La₄PdPt₃Si₄ (space group C2, #5) (-1% (001) biaxial strain) was studied in mBEEF, where its density of states N(E) averaged over approximately EF ± 0.4 eV equals 0.612 states/eV per atom.
Within GGA-PBEsol, In₅AlN₃As₃ (space group P3m1, #156) (constrained to the In₅AlN₃P₃ lattice) is found to have a density of states N(E) averaged over approximately EF ± 0.4 eV of 0.100 states/eV per atom.
Ta₂V₂Cr₇WMo₄ (space group I4̄2m, #121) was studied in HLE17, where its density of states N(E) averaged over approximately EF ± 0.4 eV equals 0.791 states/eV per atom.
Sc₆AsP₂Sb₃ (space group C2/m, #12) (-1.5% (010) biaxial strain, out-of-plane dimension fixed) was studied in r²SCAN, where its density of states N(E) averaged over approximately EF ± 0.4 eV equals 0.193 states/eV per atom, its energy difference ΔE with respect to the unstrained lattice equals 6.569 meV per atom and its average of the two in-plane principal stresses (tension taken as positive) equals -3.234 GPa.
Within GGA-PBEsol, GeC2As4 (space group Pn-3m) is found to have a density of states N(E) averaged over approximately EF ± 0.4 eV of 0.842 states/eV per atom.
Within GGA-PBEsol, Ti₂NbWCo₄Al₄ (space group Cm, #8) is found to have a density of states N(E) averaged over approximately EF ± 0.4 eV of 0.692 states/eV per atom.
Within r²SCAN, Hf6PbAs2 (space group P3) is found to have a density of states N(E) averaged over approximately EF ± 0.4 eV of 0.471 states/eV per atom.
Within r²SCAN, HfTi3CN2 (space group P1) (-2.4% uniaxial strain along [100]) is found to have a density of states N(E) averaged over approximately EF ± 0.4 eV of 0.325 states/eV per atom, an energy difference ΔE with respect to the unstrained lattice of 7.185 meV per atom and an applied uniaxial stress (σ > 0 for tension) of -8.399 GPa.
Within LDA (VWN), PtCo3Si8 (space group Cmmm) is found to have a density of states N(E) averaged over approximately EF ± 0.4 eV of 0.292 states/eV per atom.
AlGaSnBi₂ (space group P4₂/mmc, #131) was studied in r²SCAN, where its density of states N(E) averaged over approximately EF ± 0.4 eV equals 0.471 states/eV per atom.
La₂Co₁₇ (space group R3̄m, #166) was studied in GGA-PBEsol, where its density of states N(E) averaged over approximately EF ± 0.4 eV equals 1.183 states/eV per atom, its spin polarisation near the Fermi level equals -64.26 %, its VRH shear modulus G equals 72.94 GPa, its Young's modulus (Voigt–Reuss–Hill average) equals 191.0 GPa, its stiffness matrix element C11 equals 267.9 GPa and its stiffness matrix element C12 equals 126.0 GPa.
HgZnSn₂Sb₄ (space group Aem2, #39) was studied in r²SCAN, where its density of states N(E) averaged over approximately EF ± 0.4 eV equals 0.108 states/eV per atom and its relative energy vs. I4̄ ordering equals 17.88 meV per atom.
Within r²SCAN, Sc6MnTeSe (space group P-62m) is found to have a density of states N(E) averaged over approximately EF ± 0.4 eV of 0.762 states/eV per atom, a spin polarisation near the Fermi level of 16.51 % and a highest spin magnetic moment among all atomic sites of 3.197 Bohr magnetons.
Within r²SCAN, BaFeO₂H (space group P4/mmm, #123) (↑↑ spin arrangement) is found to have a density of states N(E) averaged over approximately EF ± 0.4 eV of 0.340 states/eV per atom, a spin polarisation near the Fermi level of -44.62 % and a highest spin magnetic moment among all atomic sites of 3.578 Bohr magnetons.
HfScIr₂ (space group Fm3̄m, #225) was studied in HSE06, where its density of states N(E) averaged over approximately EF ± 0.4 eV equals 0.586 states/eV per atom.
Within SOGGA, Sn₃As₂Se₆ (space group P3̄1m, #162) is found to have a density of states N(E) averaged over approximately EF ± 0.4 eV of 0.220 states/eV per atom.
TiTaMn₄ (space group P3̄m1, #164) was studied in r²SCAN, where its density of states N(E) averaged over approximately EF ± 0.4 eV equals 0.844 states/eV per atom, its spin polarisation near the Fermi level equals 30.74 % and its highest spin magnetic moment among all atomic sites equals 1.692 Bohr magnetons.
Within r2SCAN+D3(BJ), TiPt₃S₃Te₄Se (space group Cm, #8) (+1.6% (100) biaxial strain) is found to have a density of states N(E) averaged over approximately EF ± 0.4 eV of 0.271 states/eV per atom, an energy difference ΔE with respect to the unstrained lattice of 4.772 meV per atom and an average of the two in-plane principal stresses (tension taken as positive) of 2.101 GPa.
Ca₂Nb₂SnGe (space group Cmcm, #63) (uniaxial [010] strain of -0.5%) was studied in GGA-PBEsol, where its density of states N(E) averaged over approximately EF ± 0.4 eV equals 0.631 states/eV per atom, its energy difference ΔE with respect to the unstrained lattice equals 0.148 meV per atom and its applied uniaxial stress (σ > 0 for tension) equals -0.437 GPa.
Within LDA, Hf₃TiSe₅Te₃ (space group P3m1, #156) (uniaxial [11̄00] strain of +1.6%) is found to have a density of states N(E) averaged over approximately EF ± 0.4 eV of 0.307 states/eV per atom.
In₂Al₄N₃As₃ (space group P3m1, #156) (+1.5% [0001]/[11̄00] shear strain) was studied in WC, where its density of states N(E) averaged over approximately EF ± 0.4 eV equals 0.095 states/eV per atom.
PdSn₃ (space group Cmce, #64) (+0.5% (001) biaxial strain) was studied in LDA, where its density of states N(E) averaged over approximately EF ± 0.4 eV equals 0.383 states/eV per atom.
Ba5YC6 (space group C2/m) was studied in optB88-vdW, where its density of states N(E) averaged over approximately EF ± 0.4 eV equals 1.115 states/eV per atom.
Within r²SCAN, ZrMo₂SnSe₈ (space group P2/m, #10) (external pressure of 4 GPa) is found to have a density of states N(E) averaged over approximately EF ± 0.4 eV of 0.363 states/eV per atom.